Task: estimate the HSE result for a neutral Ir interstitial in BaIrGa2 (space group P63/mmc) (32-atom cell).
Answer: density of states within about 0.4 eV of the Fermi level 0.432 states/eV per atom

Task: estimate the GGA-PBEsol result for Mn incorporated on the Si sublattice in B20 NiSi (1 in 16).
Answer: density of states within about 0.4 eV of the Fermi level 0.409 states/eV per atom, spin polarisation near the Fermi level -15.35 %, net spin moment of the cell 2.94 μB and largest spin moment on one atom 2.657 μB

Task: estimate the GGA-PBEsol result for P substituting for O in SrZnO2 (space group R-3m) (1 in 14).
Answer: substitution energy 5.0 eV

Task: estimate the GGA-PBEsol result for a trigonal Al<sub>6</sub>CuNiPt<sub>2</sub>(11-20) slab (space group P3m1, #156) (4.1 Å film) (remark: doubtful).
Answer: density of states within about 0.2 eV of the Fermi level 0.496 states/eV per atom